Simulation summary

Compound, Space group, Functional, V/N [Å3/atom]
ReLu2B6, Pmma, DFT-r2SCAN, 10.3